DFT results

amorphous HfO2 with 6.7 OH per nm², Hf(NO3)4 adsorbed on a full inhibitor layer of acetic acid (bound by AcOH + OH* → C2H3O2* + H2O; 6.7 per nm²), less one molecule per cell,, 1.19 nm² cell
functional: transition-state theory on rev-vdW-DF2//r2SCAN+rVV10
remark: not checked against measurements; one patch of a glass that a learned potential made; with estimated vibrations
Arrhenius activation energy of molecular desorption (250 °C): 1.28 eV
log10 of the rate constant of molecular desorption in s⁻¹ (150 °C): 5.5
log10 of the rate constant of molecular desorption in s⁻¹ (250 °C): 8.4
log10 of the rate constant of molecular desorption in s⁻¹ (350 °C): 10.3

amorphous Si₃N₄ film surface with NH₂ and NH site densities of 4.3 and 4.3 nm⁻², respectively, reaction [C6H5O]* + HfCl4 → Cl* + [C6H5O]HfCl3 at a full inhibitor layer of phenol (bound by phenol → C6H5O* + H*; 1.7 per nm²), less one molecule per cell,, surface cell area 1.16 nm²
functional: r2SCAN+rVV10
remark: an unconfirmed saddle; one patch of a glass that a learned potential made; the slab has a lower form
Bader charge of the reacting Si atom at the transition state: 3.12 e
Bader charge of the reacting O atom at the transition state: -1.28 e
Bader charge of the reacting Hf atom at the transition state: 2.55 e
Bader charge of the reacting Cl atom at the transition state: -0.73 e

disordered RuO2 layer on Ru(0001), with 3.8 OH per nm² (a model of ruthenium's native oxide), reaction C3H9OSi* + H* → C3H10OSi at a full inhibitor layer of (dimethylamino)trimethylsilane (bound by SiMe3(NMe2) + H* → SiC3H9* + C2H7N; 2.5 per nm²), 1.57 nm² cell
functional: optB88-vdW//r2SCAN+rVV10
remark: r2SCAN+rVV10 missed its lab check on layers' densities and losses; its electronic state is in doubt; one patch of a glass that a learned potential made
activation barrier: 0.64 eV
reaction energy (to the adsorbed products): 0.23 eV
reaction energy (to the separated products): 1.88 eV
desorption energy of the gaseous product: 1.65 eV

clean (100) surface of TiN, reaction C4H3S* + H2 → thiophene + H* at a full inhibitor layer of thiophene (bound by thiophene → C4H3S* + ½ H2; 3.9 per nm²), surface cell area 1.78 nm², p = 10 Pa
functional: transition-state theory on optB88-vdW//r2SCAN+rVV10
remark: r2SCAN+rVV10 missed its lab check on layers' densities and losses
Arrhenius activation energy of the reaction from the adsorbed state (250 °C): 0.61 eV
log10 of the rate constant of the reaction from the adsorbed state in s⁻¹ (250 °C): 5.8
log10 of the reverse rate constant in s⁻¹ (250 °C): 7.4
log10 of the reaction probability per collision (250 °C): -8.0

bare Cu(100), MoCl5 adsorbed on a full inhibitor layer of (dimethylamino)trimethylsilane (bound by SiMe3(NMe2) → SiC5H14N* + ½ H2; 2.0 per nm²), 1.01 nm² cell
functional: r2SCAN+rVV10
remark: the adsorbed precursor is ionized, so this holds only at about one per cell
shortest distance from the molecule's Cl to the surface's Cu: 3.10 Å
height of the precursor's Mo above the undisturbed layer's top heavy atom: 0.4 Å
net Bader charge of the adsorbed molecule: -0.88 e

clean cobalt (0001) surface, reaction HfCpCl3 → Hf(C5H5)Cl2* + Cl* (HfCpCl3 = trichloro(cyclopentadienyl)hafnium), surface cell area 0.84 nm², p = 10 Pa
functional: transition-state theory on r2SCAN+rVV10
remark: this method missed its lab check on sticking probabilities; the product can fall back, so it assumes a further step that takes 1 s
log10 of the net rate per site in s⁻¹, ignoring competing reactions (150 °C): 2.1
log10 of the net rate per site in s⁻¹, ignoring competing reactions (250 °C): 1.8
log10 of the net rate per site in s⁻¹, ignoring competing reactions (350 °C): 1.5
log10 of the net rate per site in s⁻¹, ignoring competing reactions (450 °C): 1.2

hydroxylated monoclinic ZrO₂(1̄11) with 4.5 bridging OH nm⁻², reaction O-H* + MoO2(acac)2 → O-MoO2(acac)* + Hacac (MoO2(acac)2 = bis(acetylacetonato)dioxomolybdenum), surface cell area 1.33 nm², p = 10 Pa
functional: transition-state theory on optB88-vdW//r2SCAN+rVV10
remark: r2SCAN+rVV10 missed its lab check on sticking probabilities; includes a rearrangement of the surface; with estimated vibrations
Arrhenius activation energy of the reaction from the adsorbed state (250 °C): 0.82 eV
log10 of the rate constant of the reaction from the adsorbed state in s⁻¹ (250 °C): 6.4

bare W(110), H2 adsorbed on a full inhibitor layer of aniline (bound by aniline → C6H6N* + ½ H2; 2.7 per nm²), 1.48 nm² cell
functional: optB88-vdW//r2SCAN+rVV10
remark: r2SCAN+rVV10 missed its lab check on layers' densities and losses
molecular adsorption energy (negative if bound): -0.09 eV

amorphous MoO3 with 4.1 OH per nm² (a model of molybdenum's native oxide), reaction O-H* + Ru(PhEt)(Et-chd) → O-Ru(PhEt)(Et-chd·H)* (Ru(PhEt)(Et-chd) = (1-ethyl-1,4-cyclohexadiene)(ethylbenzene)ruthenium), 1.46 nm² cell, gas at 10 Pa
functional: transition-state theory on optB88-vdW//r2SCAN+rVV10
remark: r2SCAN+rVV10 missed its lab check on sticking probabilities; a lower path may exist; an upper limit; from a constrained structure, not a true saddle; one patch of a glass that a learned potential made; with estimated vibrations
log10 of the rate constant of the reaction from the adsorbed state in s⁻¹ (250 °C): -3.3

amorphous Al2O3 with 7.2 F per nm², reaction F* + Hf(NEtMe)4 → NEtMe* + HfF(NEtMe)3 (Hf(NEtMe)4 = tetrakis(ethylmethylamido)hafnium), 2.22 nm² cell
functional: optB88-vdW//r2SCAN+rVV10
remark: not checked against measurements; one patch of a glass that a learned potential made; the slab has a lower form
reaction energy (from the separated reactants to the adsorbed products): -1.58 eV
reaction energy (from the separated reactants to the separated products): -0.34 eV
desorption energy of the gaseous product: 1.24 eV

methylated amorphous SiO2 (a model of SiOCH), with 2.8 Si-CH3 and 1.4 OH per nm², reaction Ru(acac)2(CO)2 → Ru(acac)2(CO)* + CO (Ru(acac)2(CO)2 = bis(acetylacetonato)dicarbonylruthenium) at a full inhibitor layer of acetic acid (bound by AcOH + OH* → C2H3O2* + H2O; 0.7 per nm²), 1.45 nm² cell, gas at 10 Pa
functional: transition-state theory on ωB97M-V//r2SCAN+rVV10
remark: not checked against measurements; crowded by its periodic images; one patch of a glass that a learned potential made; the slab may have a lower form; with estimated vibrations
log10 of the rate constant of the reaction from the adsorbed state in s⁻¹ (250 °C): -4.7

distorted cubic TaN(100), bare, HfCl4 adsorbed on a full inhibitor layer of aniline (bound by aniline → C6H6N* + ½ H2; 3.9 per nm²), less one molecule per cell,, surface cell area 1.54 nm², p = 10 Pa
functional: transition-state theory on r2SCAN+rVV10
remark: not checked against measurements; its electronic state is in doubt; the ideal slab's distortion is peculiar to this cell; with estimated vibrations
log10 of the equilibrium fractional coverage by the intact molecule, ignoring reactions (250 °C): 0.0